According to r2SCAN, PdMo3N (Pm-3m) has an unscreened free-carrier plasma energy ħω_p of 5.73 eV, a lowest volume plasmon energy E_p of 11.79 eV, a LSPR quality factor −ε′/ε″ (λ = 633 nm) of 0.03, a solar absorptance of an opaque sample of 33 %, a visible transmittance T_vis at a film thickness of 10 nm of 15 % and a mean interband ε″ (800–2500 nm) of 49.

At the r²SCAN+rVV10 level, MgFrBr3 (P63/mmc) shows a computed electronic band gap of 4.79 eV.

According to r2SCAN, IrNi2Ba (R3m) has a mean Ba Bader volume of 28.2 Å3, a mean Ni Bader volume of 16.0 Å3 and a mean Ir Bader volume of 23.9 Å3.

According to r²SCAN+U+rVV10, In3MnRb3Br8 (R-3m) has a number of 4p electrons per rubidium atom in filled states of 6.0, a rubidium 4p band centre (filled states only, valence band top at zero) of -10.24 eV, a number of 3d electrons per manganese atom in filled states of 5.2, a manganese 3d band centre (filled states only, valence band top at zero) of -3.65 eV, a number of 5s electrons per indium atom in filled states of 1.9 and an indium 5s band centre (filled states only, valence band top at zero) of -2.24 eV.

According to r²SCAN+U shifted to the HSE06 gap, PbMn3P3O12 (Imma) has a refractive index along the a axis at 589 nm of 2.21, a refractive index along the b axis at 589 nm of 1.91 and a refractive index along the c axis at 589 nm of 1.89.

According to r2SCAN, Bi4Pd3Zr3 (I-43d) has a mean Zr Bader volume of 16.4 Å3, a mean Pd Bader volume of 21.4 Å3 and a mean Bi Bader volume of 27.3 Å3.

According to r2SCAN, Ru4Sr3Ge4 (I-43m) has a number of 4d electrons per ruthenium atom in filled states of 7.6, a centroid of the occupied Ru 4d PDOS (E_F = 0) of -2.21 eV, a number of 4s electrons per germanium atom in filled states of 1.5, a centroid of the occupied Ge 4s PDOS (E_F = 0) of -8.93 eV, a number of 4p electrons per germanium atom in filled states of 3.1 and a centroid of the occupied Ge 4p PDOS (E_F = 0) of -2.91 eV.

According to r2SCAN, Os3Tb2Si5 (P4/mnc) has a ρλ along the worst axis of 63.6 ×10⁻¹⁶ Ω m².

At the r2SCAN level, antiperovskite SnSc3C shows a N(E_F) of 0.51 per eV per atom.

According to HSE06, TiFr2F5 (Pmmm) has a computed direct band gap of 3.17 eV and a computed E_g (with SOC) of 3.15 eV.

According to r²SCAN with spin–orbit coupling, C6H12N2S2 (P21/c) has a valence-band spin splitting of 0.00 meV, a spin-splitting coefficient α_VB of 0.00 eV Å, an energy separation of the spin-split conduction bands of 0.00 meV and a linear spin-splitting coefficient of the conduction band of 0.00 eV Å.

At the r2SCAN level, Au5MgAs (P4/mmm) shows an absolute value of eQV_zz/h at the arsenic nucleus of 78.6 MHz and a position of the highest-frequency peak in the arsenic NQR spectrum of 39.3 MHz.